{"formula": "hydroxylated α-cristobalite SiO2(101) (single silanols, 4.9 OH/nm²)", "case": "band of the bend of OH bonded to Si (mixed with the Si-O stretch of OH bonded to Si; motion of the slab's own bonds; the lower in wavenumber of 2 such; 4 modes per cell) at the reacting site after the step O-MoOCl3* + H2O → O-MoOCl2(OH)* + HCl (earlier: MoOCl4 binds at O-H and loses Cl as HCl), 1.6 nm² surface cell", "xc": "rev-vdW-DF2", "remark": "not checked against measurements; the product may have lower forms", "IR intensity per cell with the field normal to the surface [km/mol]": 340}